CdBi2S4 in R-3m, #166
functional: DD-r²SCANH with spin-orbit coupling
difference between the lowest direct and fundamental band gaps (E_dir − Eg) in DD-r2SCANH: 0.00 eV

WGe2 (tungsten digermanide) in I4/mmm, #139, (101) face
functional: DFT (r2SCAN)
surface energy γ: 1.52 J/m2

Ga3Hf5 in P6_3/mcm, #193, (21-31) face
functional: DFT (r2SCAN)
surface energy γ: 2.09 J/m2

MnPd3Ge2 in P-62m, (20-21) surface
functional: DFT (r2SCAN)
surface energy γ: 1.34 J/m2